Calculated properties

crystal & space group & system & functional & density of states within about 0.2 eV of the Fermi level [states/eV per atom] \\
\hline
ZrRuCoAl & F$\bar{4}$3m & - & TM & 0.105 \\
Zr6GeSb & Pm-3 & on the lattice of Nb6GeSb & GGA-PBEsol & 1.105 \\